K2WCl2F4 in C2/m was studied in r²SCAN+U, where its electron effective mass equals 14.00 m_e.

monoclinic K$_2$Be$_2$O$_3$ in P2$_1$/c, monoclinic was studied in r²SCAN, where its electron effective mass equals 0.51 m_e.

Within r²SCAN, hexagonal RbSc$_2$InS$_4$ in P$\bar{6}$m2, hexagonal is found to have an electron effective mass of 0.99 m_e.

cubic BaCuAs in P2$_1$3, cubic was studied in r²SCAN+rVV10, where its electron effective mass equals 0.63 m_e.

orthorhombic ordered PbTe$_{0.25}$Se$_{0.75}$ in Cmmm, orthorhombic was studied in r²SCAN+rVV10, where its electron effective mass equals 0.17 m_e.

triclinic RuMo$_2$Te$_4$ in P1, triclinic was studied in r²SCAN+rVV10, where its electron effective mass equals 1.80 m_e.

Within r²SCAN+rVV10, triclinic FeB$_{12}$H$_{12}$ in P$\bar{1}$, triclinic is found to have an electron effective mass of 34.00 m_e.

Within r²SCAN, monoclinic PON in Cc, monoclinic is found to have an electron effective mass of 0.86 m_e.

tetragonal Rb$_2$ZrI$_4$Br$_2$ in I4/mmm, tetragonal was studied in r²SCAN+rVV10, where its electron effective mass equals 1.30 m_e.

Within r²SCAN+U, cubic ordered Mg$_{0.5}$Cd$_{0.5}$Cr$_2$O$_4$ in F$\bar{4}$3m, cubic is found to have an electron effective mass of 1.10 m_e.

hexagonal LiSrPO$_4$ in P6$_1$, hexagonal was studied in r²SCAN, where its electron effective mass equals 0.56 m_e.

CsEuTaS4 in P21/m was studied in r²SCAN+rVV10, where its electron effective mass equals 1.70 m_e.

Within r²SCAN+U+rVV10, monoclinic KAgVBr$_6$ in C2, monoclinic is found to have an electron effective mass of 11.00 m_e.

orthorhombic K$_2$PbCl$_4$ in Pbam, orthorhombic was studied in r²SCAN+rVV10, where its electron effective mass equals 0.84 m_e.

hexagonal K$_4$Na$_2$BiP in P$\bar{6}$m2, hexagonal was studied in r²SCAN+rVV10, where its electron effective mass equals 0.14 m_e.

orthorhombic LaNpN$_3$ in Imma, orthorhombic was studied in r²SCAN, where its electron effective mass equals 0.95 m_e.